First-principles data

Task: estimate the r²SCAN result for N on O's site with added F near the interface of amorphous HfO2 on amorphous In2O3 (2.3 Å into the amorphous In2O3 from interface 1) (remark: one site in one model; the glass itself may hold the carrier; includes a wider rearrangement of the stack; an unsure charge correction; the same calculation in HSE06 missed its lab check).
Answer: (+6/+4) charge transition level above the a-In2O3 VBM 0.20 eV